DFT-PBEsol predicts that MnPtAgGe in F-43m has an enthalpy of formation of -0.05 eV per atom.